First-principles data

zincblende zinc selenide [F-43m], Re_{Zn} | r2SCAN meta-GGA | distance from the Re atom to its nearest neighbour, Se (charge +2) 2.40 Å | displacement of the Re atom from the lattice site (charge +2) 0.05 Å | distance from the Re atom to its nearest neighbour, Se (charge +1) 2.43 Å | displacement of the Re atom from the lattice site (charge +1) 0.04 Å